DFT results

Calculations on Zn_i in a-Si:H ([H] = 10 at.%) (charge q = +2, E_F − E_VBM = E_g/2, mean of the per-cell minimum-energy sites) with r2SCAN (remark: not checked against measurements; a learned potential made the glass; charge or spin leaves the guest in some cells; the glass settled further in some cells) yield a solution energy (against bulk Zn) of 0.87 eV and a solution energy (against a free Zn atom) of -0.60 eV. With r2SCAN, we obtain for an isolated Mg atom dissolved in a-SiOₓ of composition x = 1.75 (charge state 0, averaged over the lowest-energy site in each cell) (remark: not checked against measurements; the glass is a bond-switching model) a solution energy (against bulk Mg) of 0.78 eV and a solution energy (against a free Mg atom) of -0.93 eV. With PBEsol on r2SCAN geometries, we obtain for Cd on P's site in MoP (P-6m2) (rich limits set by the pure elements or spontaneous vacancies, ignoring other compounds) (remark: not checked against measurements) a solution energy (Mo-rich, Cd from bulk Cd) of 2.44 eV and a solution energy (P-rich, Cd from bulk Cd) of 3.97 eV. Calculations on Ga at the N position (GaN) in hafnium mononitride (HfN) (Fm-3m) with PBEsol on r2SCAN geometries (remark: not checked against measurements) yield a solution energy (against bulk Ga and N2) of 6.91 eV. With r2SCAN, we obtain for an Ca atom dissolved interstitially in amorphous Si2N2O (charge state 0, averaged over the lowest-energy site in each cell) (remark: not checked against measurements; a learned potential made the glass; the guest binds to a flaw of the glass in some cells; the glass settled further in some cells) a solution energy (against bulk Ca) of -2.48 eV and a solution energy (against a free Ca atom) of -4.59 eV. With r2SCAN+rVV10 on r2SCAN geometries, we obtain for an Co atom dissolved interstitially in amorphous La2O3 (charge q = +1, E_F − E_VBM = E_g/2, mean of the per-cell minimum-energy sites) (remark: not checked against measurements; a learned potential made the glass; the glass settled further in some cells) a solution energy (against bulk Co) of 0.12 eV and a solution energy (against a free Co atom) of -4.77 eV. With optB86b-vdW on r2SCAN geometries, we obtain for a substitutional vanadium dopant in zirconium (Zr) (P63/mmc) (remark: not checked against measurements) a solution energy (against bulk V) of 1.04 eV. With PBEsol on r2SCAN geometries, we obtain for Pt at the Si position (PtSi) in rhodium monosilicide (RhSi) (Pnma) (chemical potentials bounded by the elemental phases or spontaneous vacancy formation, competing compounds not considered) (remark: not checked against measurements) a solution energy (Rh-rich, Pt from bulk Pt) of 1.40 eV and a solution energy (Si-rich, Pt from bulk Pt) of 3.17 eV.